Calculated properties

According to r2SCAN+D4, AsTeSe2 [P1] has a shear modulus of 4 GPa and a Young's modulus of 11 GPa.

At the r2SCAN+U level, Sr2MnTiO5 [Ima2] shows a calculated band gap of 1.2 eV.

According to r2SCAN+U, Ba7La16Cu4Pt4VO40 [C2] (remark: the magnetic order is undecided) has a net moment of 0.0 μB/atom.

At the DFT (r2SCAN) level, interstitial He in Mg17GaAl11 [Cm] shows a binding energy of one added He atom of -1.80 eV, a volume that one added He atom takes up of 12.7 Å³ and a change of the cell's net moment with one He atom added of 0.00 μB.

According to r2SCAN+U, a neutral O vacancy (V_{O}) in NiTaO4 [I41md] has a change of the net moment by a vacancy of 2 μB.

According to the study of a defect (r2SCAN, against HSE06's band edges), Au on Hg's site in Cu2HgIn2S5 [Cm] has a defect's formation energy in mid-gap, under the growth that favours it of 0.69 eV.

According to the study of a defect in HSE06 (with r2SCAN+rVV10's lattice and size correction), interstitial Co in 2H-WS2 [P63/mmc] has a defect's donor level by HSE06, below the conduction-band bottom of 0.37 eV, a defect's acceptor level by HSE06, above the valence-band top of 1.39 eV and a defect's deepest level by HSE06, from the nearer band edge of 0.37 eV.

At the hybrid DFT (HSE06) level, Ca2V3O8 [C2/m] shows a calculated band gap of 2.5 eV.